First-principles data

RPBE gives a 5-atom Ir cluster on the bare RuO<sub>2</sub>(110) surface (unreacted with the surface) (remark: the same calculation in r2SCAN+rVV10 missed its lab check; the slab's magnetism may be an artefact) an energy of the heaped or upright form less the flat-lying form of -1.26 eV. LDA on r2SCAN+rVV10 geometries gives a t-HfO<sub>2</sub> (100) slab in vacuum (P42/nmc, 8 cation layers) (indexed on a 3.6 × 3.6 × 5.2 Å cell, with 3 HF taken up on each face per 37 Å² cell) (remark: not checked against measurements; it may have no barrier to the lower form; rough, as the bare film leaves this phase; only metastable) a mean HF uptake energy per molecule, relative to the adsorbate-free film (negative if downhill) of -1.907 eV. ωB97X-D3(BJ) predicts that gaseous SiF3(OMe)⁻ (doublet, anion of: trifluoro(methoxy)silane) (remark: the ion is at best metastable) has a ZPE of 1.349 eV. PW6B95-D3(BJ)//ωB97X-D3(BJ) predicts that the post-reactive complex in the gas-phase reaction of GaF<sub>3</sub> with HCl to give GaClF<sub>2</sub> and HF (singlet) (remark: not checked against measurements) has a relative enthalpy ΔH at 298 K (isolated reactants taken as zero) of -81.8 kJ mol⁻¹. PBEsol ΔSCF on r2SCAN+rVV10 geometries predicts that an N atom (bonded to 2 C and Zr, and to Mo of the surface; one of 3 alike) of intact adsorbed ZrCp(NMe2)3 on clean Mo(110) (coverage 0.89 per nm²) (remark: its lab check passed, but had no case like this) has a N 1s BE (vs. E<sub>F</sub>, one-point calibration to experiment) of 398.95 eV. non-spin-polarized r2SCAN+rVV10//rev-vdW-DF2 in VASP gives the reaction CuI* + Al* → AlI* + Cu* on Cu(111) (remark: the same calculation in rev-vdW-DF2 missed its lab check; these minima needn't be the lowest) an E<sub>a</sub> (forward, from the last local minimum before the TS) of 0.434 eV and a reverse E<sub>a</sub> from the product-side minimum next to the TS of 0.043 eV. rev-vdW-DF2 gives Nb<sub>3</sub>B<sub>2</sub> [P4/mbm, No. 127] (remark: not checked against measurements) a harmonic ΔG of formation at 200 °C of -0.645 eV atom⁻¹, a harmonic ΔG of formation at 300 °C of -0.640 eV atom⁻¹ and a harmonic ΔG of formation at 400 °C of -0.635 eV atom⁻¹. harmonic transition-state theory on r2SCAN+rVV10//rev-vdW-DF2 gives the elementary step O<sub>2</sub>* → 2O* on Rh(111) in the presence of 1.9 acac* per nm² (1.57 nm² cell, acac: acetylacetonate) (remark: the same calculation in rev-vdW-DF2 missed its lab check on clean surfaces' barriers; the slab's lower magnetic state isn't used) a lg(k<sub>fwd</sub>/s⁻¹) at 200 °C of 11.4, a lg(k<sub>fwd</sub>/s⁻¹) at 300 °C of 11.7, a lg(k<sub>fwd</sub>/s⁻¹) at 400 °C of 11.9 and a log10 of the reverse reaction rate per site in s⁻¹ at unit coverages and 300 °C of -11.7. ωB97M-V/C-PCM//B3LYP-D4 gives aqueous-phase scission of the germanium–oxygen bond in GeH<sub>2</sub>(SiH<sub>3</sub>)-OH (a molecular model for SiGe) by HCl (3 further explicit waters, etchant at 1 mol/L, its parts already together, associative path) (remark: this method missed its lab check; no saddle was found, so a constrained structure stands in for it; in ωB97M-V/SMD it lies below a neighboring minimum, so is no barrier from that side) a relative free energy of TS2 at 25 °C (Ge-O cleavage, separated reactants taken as zero) of -8.3 kJ mol⁻¹. DD-r2SCAN gives the (O<sub>i</sub>–H<sub>i</sub>) defect complex in ZnGaInO<sub>4</sub> [P2/m, No. 10] (with its cations ordered, net spin 0 μB at charge +1 and 1 μB at charge 0, in a metastable form at charge +1) (remark: a lower electronic state was found; one charge is never the lowest (negative U); one vibration describes it poorly; from an extrapolated curve; such barriers missed their lab check, and real ones can be far lower) a classical thermal barrier for electron capture from the 1D configuration-coordinate model, starting charge state +1 of 0.88 eV, a Marcus barrier for conduction-band electron capture by the +1 charge state of 0.39 eV and a Marcus activation energy for hole capture by the defect in charge state 0 of 0.08 eV. DFT-HSE06 gives a S<sub>Ge</sub> center in zinc-blende Ge<sub>0.5</sub>Si<sub>0.5</sub> a (+/2+) thermodynamic transition level above the valence band edge of 0.39 eV, a (+/2+) thermodynamic transition level below the conduction band edge of 0.71 eV, a (0/+) thermodynamic transition level above the valence band edge of 0.75 eV and a (0/+) thermodynamic transition level below the conduction band edge of 0.34 eV. RPBE on r2SCAN geometries predicts that a single interstitial Ta atom in a-MoN (relaxed from the largest voids, mean over sites) (remark: the same calculation in r2SCAN missed its lab check; a learned potential made the glass; some hops end in hardly any well; other atoms move most in some hops; single hops understate the barrier to diffusion) has an activation energy of the lowest-barrier elementary jump of 1.72 eV and an insertion energy at the transition state of the easiest hop, with respect to bulk Ta of 0.70 eV.